A neutral vacancy on the Cl sublattice (site 1 of 2) in Na2LiTlCl6 in R3 (40 atoms/cell) was studied in DD-r2SCANH, where its theoretical gap between filled and empty levels equals 2.744 eV, its net spin moment of the cell equals 1 μB and its largest spin moment on one atom equals 0.361 μB.